Formula	Case	Theory	Remark	Result
SiOCN glass (H atomic fraction 11%, model stoichiometry Si40O40N18C10H14)	reaction Si-N + H2 → Si-H + H-N of one molecule with one Si-N bond, one typical site, d(Si–N) = 1.73 Å, ∠Si–N–Si = 116° and 118° to this bond, attacked Si coordination 2 O + 1 N + 1 C, leaving N coordination 3 Si	r2SCAN+rVV10	the glass is a bond-switching model	ΔZPE of the pre-reaction complex (vs. free molecule + bare glass) 0.03 eV
x = 1.5 composition of a-SiOₓ modeled by Si44O66	reaction Si-Si + HF → Si-F + H-Si of one molecule with one Si-Si bond, at one 2.34 Å bond picked as typical, with the attacked Si bonded to 2 O and 2 Si, and the leaving Si to 4 Si at angles of 96°, 97° and 104° to the bond	r2SCAN+rVV10	the glass is a bond-switching model	ΔZPE of the pre-reaction complex (vs. free molecule + bare glass) 0.08 eV; zero-point energy correction to the reaction energy (relative to the free gas and the empty glass) 0.03 eV
SrTiO3 glass	reaction Sr-O + H2O → Sr-OH + H-O of one molecule with one Sr-O bond, at one 2.41 Å bond picked for a low product, with the attacked Sr bonded to 7 O, and the leaving O to 1 Ti and 3 Sr at angles of 98°, 112° and 116° to the bond	r2SCAN+rVV10	a learned potential made the glass; other bonds change too	ΔZPE of the pre-reaction complex (vs. free molecule + bare glass) 0.07 eV
organosilica glass (SiCOH) with Si:CH3 = 3:2 (model composition Si27C18O45H54)	reaction Si-CH3 + NH3 → Si-NH2 + CH4 of one molecule with one Si-CH3 bond, at one 1.83 Å Si–C linkage selected for a low-energy final state, target Si bonded to 3 O and 1 C, leaving C to 3 H and 1 Si, with Si–C–X angles of 110°, 111° and 113°	r2SCAN+rVV10	the glass is a bond-switching model	ΔZPE of the pre-reaction complex (vs. free molecule + bare glass) 0.07 eV; ΔE_ZPE at the TS (vs. free gas + empty glass) -0.03 eV; zero-point contribution to the reaction energy (referenced to the isolated molecule and the empty glass, by-product in the gas phase) -0.01 eV
Hf2Si2O5N2 glass	reaction Si-N + H2O → Si-OH + H-N of one molecule with one Si-N bond, for a single 1.69 Å bond selected for its low transition-state energy, attacked Si coordinated by 3 O and 1 N, leaving N by 1 Si and 3 Hf at 95°, 97° and 138° to that bond	r2SCAN+rVV10	a learned potential made the glass; other bonds change too	ΔZPE of the pre-reaction complex (vs. free molecule + bare glass) 0.12 eV
amorphous silicon oxycarbide with 9% C and no H (modelled as Si42C10O64)	reaction Si-C + HF → Si-F + H-C of one molecule with one Si-C bond, at one 1.97 Å bond picked for a low transition state, with the attacked Si bonded to 2 O and 2 C, and the leaving C to 4 Si at angles of 84°, 104° and 129° to the bond	r2SCAN+rVV10	the glass is a bond-switching model	ΔZPE of the pre-reaction complex (vs. free molecule + bare glass) 0.07 eV; ΔE_ZPE at the TS (vs. free gas + empty glass) -0.03 eV; zero-point energy correction to the reaction energy (relative to the free gas and the empty glass) 0.13 eV
silicon-rich amorphous SiN:H containing 13 at.% hydrogen (modeled as Si52N56H16)	reaction Si-H + H2O → Si-OH + H2 of one molecule with one Si-H bond, at one 1.49 Å bond picked as typical, with the attacked Si bonded to 1 H, 1 N and 2 Si, and the leaving H to 1 Si	r2SCAN+rVV10	the glass is a bond-switching model	ΔZPE of the pre-reaction complex (vs. free molecule + bare glass) 0.08 eV; ΔE_ZPE at the TS (vs. free gas + empty glass) 0.00 eV; zero-point contribution to the reaction energy (referenced to the isolated molecule and the empty glass, by-product in the gas phase) -0.12 eV
amorphous Si2N2O	reaction Si-O + H2 → Si-H + H-O of one molecule with one Si-O bond, at one 1.63 Å bond picked for a low transition state, with the attacked Si bonded to 3 O and 1 N, and the leaving O to 2 Si at an angle of 120° to the bond	r2SCAN+rVV10	a learned potential made the glass	ΔZPE of the pre-reaction complex (vs. free molecule + bare glass) 0.08 eV
a-SiO2 with OH:Si = 1:6 (Si36O75H6 cell)	reaction Si-OH + H2 → Si-H + H2O of one molecule with one Si-OH bond, for cleavage of one typical Si–O bond of length 1.61 Å, Si center bound to 4 O, departing O bound to 1 H and 1 Si, Si–O–H angle 127°	r2SCAN+rVV10	the glass is a bond-switching model	ΔZPE of the pre-reaction complex (vs. free molecule + bare glass) 0.03 eV; ΔE_ZPE at the TS (vs. free gas + empty glass) 0.12 eV; zero-point contribution to the reaction energy (referenced to the isolated molecule and the empty glass, by-product in the gas phase) 0.16 eV
SiBCN glass (H atomic fraction 8%, model stoichiometry Si28B24N54C8H10)	reaction B-C + NH3 → B-NH2 + H-C of one molecule with one B-C bond, at one 1.64 Å bond picked for a low transition state and for a low product, with the attacked B bonded to 1 N and 2 C, and the leaving C to 2 B and 2 Si at angles of 91°, 117° and 121° to the bond	r2SCAN+rVV10	the glass is a bond-switching model; this glass's gap and easiest reactions may be those of defects	ΔZPE of the pre-reaction complex (vs. free molecule + bare glass) 0.18 eV; ΔE_ZPE at the TS (vs. free gas + empty glass) 0.05 eV; zero-point energy correction to the reaction energy (relative to the free gas and the empty glass) 0.15 eV
MgSiO3 glass	reaction Si-O + HF → Si-F + H-O of one molecule with one Si-O bond, at a 1.61 Å scissile bond chosen as representative, where the attacked silicon has 4 O ligands and the leaving oxygen binds 2 Si and 1 Mg at 126° and 130° to the bond	r2SCAN+rVV10	a learned potential made the glass; other bonds change too	ΔZPE of the pre-reaction complex (vs. free molecule + bare glass) 0.07 eV
fluorosilicate glass (SiOF) with 7% F (modelled as Si36F8O68)	reaction Si-F + H2O → Si-OH + HF of one molecule with one Si-F bond, at one 1.58 Å bond picked as typical, with the attacked Si bonded to F at 1.58, O at 1.60, O at 1.62 and O at 1.62 Å, and the leaving F to 1 Si	r2SCAN+rVV10	the glass is a bond-switching model	ΔZPE of the pre-reaction complex (vs. free molecule + bare glass) 0.06 eV; ΔE_ZPE at the TS (vs. free gas + empty glass) 0.00 eV; zero-point contribution to the reaction energy (referenced to the isolated molecule and the empty glass, by-product in the gas phase) -0.02 eV
Si3N4 glass	reaction Si-N + H2 → Si-H + H-N of one molecule with one Si-N bond, one bond chosen as representative, 1.74 Å long, coordination 4 N at the attacked Si and 3 Si at the leaving N, angles to the bond at that N 93° and 145°	r2SCAN+rVV10	a learned potential made the glass	ΔZPE of the pre-reaction complex (vs. free molecule + bare glass) 0.22 eV
x = 1.75 composition of a-SiOₓ modeled by Si40O70	reaction Si-O + NH3 → Si-NH2 + H-O of one molecule with one Si-O bond, site selected for a low-lying product state, Si–O distance 1.63 Å, first shell of 4 O for the attacked Si and 2 Si for the leaving O, Si–O–Si = 139°	r2SCAN+rVV10	the glass is a bond-switching model	ΔZPE of the pre-reaction complex (vs. free molecule + bare glass) 0.07 eV; ΔE_ZPE at the TS (vs. free gas + empty glass) 0.10 eV; zero-point energy correction to the reaction energy (relative to the free gas and the empty glass) 0.08 eV
a-SiN:H with 20 at.% H (Si44N62H26 model)	reaction Si-H + H2 → Si-H + H2 of one molecule with one Si-H bond, for one typical Si–H bond of length 1.47 Å, with Si bound to 1 H and 3 N and the departing H bound to 1 Si	r2SCAN+rVV10	the glass is a bond-switching model	ΔZPE of the pre-reaction complex (vs. free molecule + bare glass) 0.09 eV
Si40C44H60 model of a-SiC:H at 42 at% H	reaction Si-Si + HF → Si-F + H-Si of one molecule with one Si-Si bond, scission of a representative 2.48 Å Si–Si bond, attacked end attached to 3 C and 1 Si, leaving end to 3 C and 1 Si at 99°, 107° and 110° relative to the scissile bond	r2SCAN+rVV10	the glass is a bond-switching model	ΔZPE of the pre-reaction complex (vs. free molecule + bare glass) 0.06 eV; zero-point energy correction to the reaction energy (relative to the free gas and the empty glass) 0.11 eV
methylated silica glass (SiCOH) with three Si atoms per methyl group (simulation cell Si30C10O55H30)	reaction Si-CH3 + H2 → Si-H + CH4 of one molecule with one Si-CH3 bond, at a typical Si–C linkage of 1.83 Å, target Si bonded to 3 O and 1 C, leaving C to 3 H and 1 Si, with Si–C–X angles of 110°, 111° and 112°	r2SCAN+rVV10	the glass is a bond-switching model	ΔZPE of the pre-reaction complex (vs. free molecule + bare glass) 0.06 eV; zero-point contribution to the reaction energy (referenced to the isolated molecule and the empty glass, by-product in the gas phase) 0.19 eV
hydrogenated amorphous carbon (a-C:H) with 36% H (modelled as C96H54)	reaction C=C + HF → C(F)-CH of one molecule with one C=C bond, at one 1.35 Å bond picked for a low transition state, with the attacked C bonded to 3 C, and the double bond's other C to 3 C at angles of 109° and 115° to the bond	r2SCAN+rVV10	the glass is a bond-switching model	ΔZPE of the pre-reaction complex (vs. free molecule + bare glass) 0.06 eV; ΔE_ZPE at the TS (vs. free gas + empty glass) 0.05 eV; zero-point energy correction to the reaction energy (relative to the free gas and the empty glass) 0.13 eV
a-SiCN:H with 39 at.% H (modeled as Si36N22C28H54)	reaction Si-H + H2O → Si-OH + H2 of one molecule with one Si-H bond, at one 1.49 Å Si–H bond selected for a low transition-state energy, attacked Si coordinated by 1 H, 2 N and 1 C, leaving H by 1 Si	r2SCAN+rVV10	the glass is a bond-switching model	ΔZPE of the pre-reaction complex (vs. free molecule + bare glass) 0.04 eV; zero-point contribution to the reaction energy (referenced to the isolated molecule and the empty glass, by-product in the gas phase) -0.15 eV
SiO2 glass	reaction Si-O + H2O → Si-OH + H-O of one molecule with one Si-O bond, one bond selected for low E_TS, r = 1.61 Å, CN(attacked Si) = 4 O, CN(leaving O) = 2 Si, θ(Si–O–Si) = 132°	r2SCAN+rVV10	a learned potential made the glass	ΔZPE of the pre-reaction complex (vs. free molecule + bare glass) 0.06 eV; zero-point energy correction to the reaction energy (relative to the free gas and the empty glass) 0.10 eV
Si32P4O74 supercell representing PSG with Si/P = 8	reaction Si-O + HBr → Si-Br + H-O of one molecule with one Si-O bond, one typical bond, r = 1.61 Å, θ(Si–O–Si) = 162°, nearest neighbors of attacked Si: 4 O, of leaving O: 2 Si	r2SCAN+rVV10	the glass is a bond-switching model	ΔZPE of the pre-reaction complex (vs. free molecule + bare glass) 0.04 eV
Zn2SiO4 glass	reaction Zn-O + H2O → Zn-OH + H-O of one molecule with one Zn-O bond, for cleavage of one typical Zn–O bond of length 2.07 Å, Zn center bound to 5 O, departing O bound to 1 Si and 3 Zn, angles at O of 96°, 117° and 121° to the bond	r2SCAN+rVV10	a learned potential made the glass; other bonds change too	ΔZPE of the pre-reaction complex (vs. free molecule + bare glass) 0.14 eV; zero-point energy correction to the reaction energy (relative to the free gas and the empty glass) 0.13 eV
a-SiCN:H with 21 at.% H (modeled as Si46N32C26H28)	reaction Si-N + NH3 → Si-NH2 + H-N of one molecule with one Si-N bond, one representative 1.81 Å bond, attacked Si coordinated by 3 N and 1 C, leaving N by 3 Si at 113° and 121° to that bond	r2SCAN+rVV10	the glass is a bond-switching model; this glass's gap and easiest reactions may be those of defects	ΔZPE of the pre-reaction complex (vs. free molecule + bare glass) 0.12 eV
InGaZnO4 glass	reaction Zn-O + H2O → Zn-OH + H-O of one molecule with one Zn-O bond, site: one bond selected for low TS energy, length: 2.05 Å, attacked Zn neighbours: 4 O, leaving O neighbours: 2 Ga + 2 Zn, angles to the bond at O: 99°, 113°, 126°	r2SCAN+rVV10	a learned potential made the glass; other bonds change too	ΔZPE of the pre-reaction complex (vs. free molecule + bare glass) 0.10 eV; zero-point energy correction to the reaction energy (relative to the free gas and the empty glass) 0.11 eV
LaAlO3 glass	reaction La-O + NH3 → La-NH2 + H-O of one molecule with one La-O bond, attack on the La of an LaO6 unit at one 2.28 Å bond chosen for a low saddle point, leaving O shared by 3 La at 103° and 114° to that bond	r2SCAN+rVV10	a learned potential made the glass; other bonds change too	ΔZPE of the pre-reaction complex (vs. free molecule + bare glass) 0.17 eV
sp²-bonded amorphous phase of BN	reaction B-N + H2 → B-H + H-N of one molecule with one B-N bond, one bond chosen as representative, 1.46 Å long, coordination 3 N at the attacked B and 3 B at the leaving N, angles to the bond at that N 119° and 129°	r2SCAN+rVV10	the glass is a bond-switching model	ΔZPE of the pre-reaction complex (vs. free molecule + bare glass) 0.03 eV
HfSiO4 glass	reaction Hf-O + H2 → Hf-H + H-O of one molecule with one Hf-O bond, one typical site: 2.07 Å bond, attacked Hf with 6 O neighbors, leaving O with 1 Si and 2 Hf neighbors, angles to the bond 100° and 141°	r2SCAN+rVV10	a learned potential made the glass	ΔZPE of the pre-reaction complex (vs. free molecule + bare glass) 0.12 eV
organosilicate glass (SiCOH) with one methyl group to each Si (modelled as Si22C22O33H66)	reaction Si-CH3 + NH3 → Si-NH2 + CH4 of one molecule with one Si-CH3 bond, at one 1.84 Å bond picked for a low transition state, with the attacked Si bonded to 3 O and 1 C, and the leaving C to 3 H and 1 Si at angles of 111°, 111° and 112° to the bond	r2SCAN+rVV10	the glass is a bond-switching model	ΔZPE of the pre-reaction complex (vs. free molecule + bare glass) 0.06 eV; ΔE_ZPE at the TS (vs. free gas + empty glass) -0.06 eV; zero-point contribution to the reaction energy (referenced to the isolated molecule and the empty glass, by-product in the gas phase) 0.01 eV
amorphous MgAl2O4	reaction Al-O + H2O → Al-OH + H-O of one molecule with one Al-O bond, at one 1.83 Å bond picked for a low transition state, with the attacked Al bonded to 4 O, and the leaving O to 3 Al at angles of 112° and 131° to the bond	r2SCAN+rVV10	a learned potential made the glass; other bonds change too; includes a lasting rearrangement of the glass	ΔZPE of the pre-reaction complex (vs. free molecule + bare glass) 0.11 eV; ΔE_ZPE at the TS (vs. free gas + empty glass) 0.05 eV; zero-point energy correction to the reaction energy (relative to the free gas and the empty glass) 0.14 eV
ZrSiO4 glass	reaction Si-O + H2O → Si-OH + H-O of one molecule with one Si-O bond, at a 1.67 Å scissile bond chosen as representative, where the attacked silicon has 4 O ligands and the leaving oxygen binds 1 Si and 2 Zr at 126° and 129° to the bond	r2SCAN+rVV10	a learned potential made the glass; other bonds change too	ΔZPE of the pre-reaction complex (vs. free molecule + bare glass) 0.14 eV
La2Si2O7 glass	reaction La-O + H2O → La-OH + H-O of one molecule with one La-O bond, for cleavage of one typical La–O bond of length 2.64 Å, La center bound to 8 O, departing O bound to 1 Si and 3 La, angles at O of 94°, 98° and 113° to the bond	r2SCAN+rVV10	a learned potential made the glass; other bonds change too	ΔZPE of the pre-reaction complex (vs. free molecule + bare glass) 0.13 eV
borosilicate glass with four B to 15 Si (modelled as Si30B8O72)	reaction Si-O + H2O → Si-OH + H-O of one molecule with one Si-O bond, at one 1.62 Å bond picked as typical, with the attacked Si bonded to 4 O, and the leaving O to 2 Si at an angle of 136° to the bond	r2SCAN+rVV10	the glass is a bond-switching model	ΔZPE of the pre-reaction complex (vs. free molecule + bare glass) 0.10 eV; zero-point energy correction to the reaction energy (relative to the free gas and the empty glass) 0.08 eV